First-principles data

HfNbN (P3m1) (on the lattice of HfMoN) was studied in DFT (PBEsol), where its ab-plane ρ × λ equals 30.58 10⁻¹⁶ Ω m² and its ρλ along the c-axis equals 25.99 10⁻¹⁶ Ω m².